| Compound | Symmetry | System | Method | Result |
|---|---|---|---|---|
| trigonal Cu₃CdZn₂Te₆ | P3m1 | - | PBEsol+DMFT | maximum PM-phase persistent d-shell moment 0.006 μB; instantaneous d-shell moment (maximum over sites) 0.261 μB; quasiparticle mass renormalization 1.001 |
| orthorhombic WV₃N₄ | Pmm2 | lattice fixed to that of WMo₃N₄ | PBEsol+DMFT | maximum PM-phase persistent d-shell moment 0.137 μB; instantaneous d-shell moment (maximum over sites) 1.728 μB; quasiparticle mass renormalization 1.261 |
| rhombohedral Zr₂MnZn₃ | R3̄m | - | PBEsol+DMFT | maximum PM-phase persistent d-shell moment 1.631 μB; instantaneous d-shell moment (maximum over sites) 2.591 μB; quasiparticle mass renormalization 1.725 |
| tetragonal NaMnSb | P4/nmm | -1.5% uniaxial strain parallel to [100] | PBEsol+DMFT | maximum PM-phase persistent d-shell moment 4.782 μB; instantaneous d-shell moment (maximum over sites) 4.806 μB |
| Zr2VN3 | C2/m | - | PBEsol+DMFT | maximum PM-phase persistent d-shell moment 2.054 μB; instantaneous d-shell moment (maximum over sites) 2.482 μB |
| trigonal Mo₄W₅ | P3̄m1 | - | PBEsol+DMFT | maximum PM-phase persistent d-shell moment 0.060 μB; instantaneous d-shell moment (maximum over sites) 1.719 μB; quasiparticle mass renormalization 1.041 |
| hexagonal LaRu₂Ga₃ | P6/mmm | - | PBEsol+DMFT | maximum PM-phase persistent d-shell moment 0.225 μB; instantaneous d-shell moment (maximum over sites) 1.499 μB; quasiparticle mass renormalization 1.210 |
| MnZn3N | P4/mmm | - | PBEsol+DMFT | maximum PM-phase persistent d-shell moment 2.833 μB; instantaneous d-shell moment (maximum over sites) 3.123 μB |
| tetragonal WVSi₄ | P4/nmm | - | PBEsol+DMFT | maximum PM-phase persistent d-shell moment 0.165 μB; instantaneous d-shell moment (maximum over sites) 1.823 μB; quasiparticle mass renormalization 1.141 |
| monoclinic In₂TaNbO₈ | P2 | ε_biax = +1.5% in the (010) plane | PBEsol+DMFT | maximum PM-phase persistent d-shell moment 0.000 μB; instantaneous d-shell moment (maximum over sites) 1.354 μB |
| L12 Fe₃Ge | - | -2% uniaxial strain parallel to [111] | PBEsol+DMFT | maximum PM-phase persistent d-shell moment 1.711 μB; instantaneous d-shell moment (maximum over sites) 2.288 μB; quasiparticle mass renormalization 4.583 |
| hexagonal vanadium digermanide | P6₂22 | lattice fixed to that of TiGe₂ | PBEsol+DMFT | maximum PM-phase persistent d-shell moment 0.426 μB; instantaneous d-shell moment (maximum over sites) 1.983 μB; quasiparticle mass renormalization 1.395 |
| tetragonal MoPd₃ | I4/mmm | - | PBEsol+DMFT | maximum PM-phase persistent d-shell moment 0.478 μB; instantaneous d-shell moment (maximum over sites) 1.924 μB; quasiparticle mass renormalization 1.315 |
| tetragonal LuZrTi₂P₂ | I4mm | - | PBEsol+DMFT | maximum PM-phase persistent d-shell moment 0.237 μB; instantaneous d-shell moment (maximum over sites) 1.645 μB; quasiparticle mass renormalization 1.194 |
| Pd3AlGa2O6 | C2/m | - | PBEsol+DMFT | maximum PM-phase persistent d-shell moment 0.075 μB; instantaneous d-shell moment (maximum over sites) 0.884 μB; quasiparticle mass renormalization 1.271 |
| Rh3Sn | I4/mmm | - | PBEsol+DMFT | maximum PM-phase persistent d-shell moment 0.225 μB; instantaneous d-shell moment (maximum over sites) 1.259 μB; quasiparticle mass renormalization 1.257 |